Calculated properties

When Ge9SiSn2 (P3m1) is calculated with PET-MAD-S 1.6 (machine-learned potential) (remark: without LO-TO splitting), the highest Γ-point phonon frequency is 378 cm^-1.

We ran HSE06 on BPd2 (Pnnm) (biaxially strained by -3.6% in the (100) plane, cell otherwise fixed) (remark: without LO-TO splitting) and found that its highest Γ-point phonon frequency is 650 cm^-1.

When Ba2GaO6Ta (Fm-3m) (in the Ba2InTaO6 lattice) is calculated with r2SCAN+D3(BJ)-ATM (remark: without LO-TO splitting), the highest Γ-point phonon frequency is 702 cm^-1.

When Al3CuY3Zn2 (P-62m) is calculated with PBEsol (remark: without LO-TO splitting), the highest Γ-point phonon frequency is 292 cm^-1.